{"formula": "monoclinic HfO2", "sg": "P21/c", "case": "Mg on Hf's site next to W on Hf's site, charge -2, spin 1, about C1 symmetry, nucleus: Hf with 7 O at 2.04 to 2.24 Å, 3.42 Å from the atom with the most spin", "xc": "DFT-HSE06", "remark": "hardly checked against measurements for such a metal; the isotropic part lacks core polarization", "isotropic ¹⁷⁷Hf hyperfine coupling a [MHz]": 5.22, "axial ¹⁷⁷Hf hyperfine coupling b (A∥ = a + 2b) [MHz]": 0.17}